Calculated properties

r²SCAN predicts that tetragonal MgTi2Ni3 [P4/mmm] has a net moment of 0.0 μB/atom. r2SCAN+U shifted to the HSE06 gap gives LiSrMoF6 [P312] a refractive index at long wavelengths of 1.51, an electronic permittivity of 2.28, a refractive index at 589 nm of 1.52, a birefringence at long wavelengths of 0.004, a birefringence at 589 nm of 0.005 and a Abbe number of 68. r²SCAN gives monoclinic BaAu11Ge [C2/m] a resistivity times mean free path along worst axis of 23.6 ×10⁻¹⁶ Ω m². r2SCAN+rVV10 predicts that monoclinic lutetium orthothiophosphate [P2_1/c] has an elastic constant (C11) of 32.1 GPa, an elastic constant (C12) of 14.9 GPa, an elastic constant (C13) of 25.0 GPa, an elastic constant (C22) of 72.7 GPa, an elastic constant (C23) of 8.7 GPa and an elastic constant (C33) of 56.2 GPa.